We ran ωB97M-V//r²SCAN+rVV10 on an inhibitor layer of 1,3-dimethylimidazol-2-ylidene (bound by IMe + H* → C5H9N2*) on amorphous SiO$_{2}$ with 4.1 OH/nm² (lateral cell area: 1.45 nm²) (remark: r2SCAN+rVV10 missed its lab check on layers' densities and losses; one more molecule would fit; one patch of a glass that a learned potential made; the slab has a lower form) and found that its coverage at saturation, defined by site exhaustion or by further molecules gaining over 0.6 eV less than the first is 0.7 molecules per nm².